Calculated properties

At the LDA+U level, monoclinic VTaSb₂O₁₀ in #8 (remark: doubtful: it includes the strain energy of another functional's geometry) shows an energy of mixing from TaSbO5 and VSbO5 in the Pm structure of -0.467 meV/atom.